Computed values

We ran PBEsol at r2SCAN's lattice on Si at the In position (SiIn) in c-indium(III) oxide (q = +1, point group S6) (remark: further local modes may be missing) and found that its mean distance from Si to 6 O neighbours (for the defect's Si) is 1.867 Å.
We ran PBEsol at r2SCAN's lattice on Si on Hf's site next to a vacancy of O in HfSiO4 in I41/amd (charge +2, Cs symmetry) and found that its mean distance from Si to 6 O neighbours (for the defect's Si, 96-site cell) is 1.880 Å.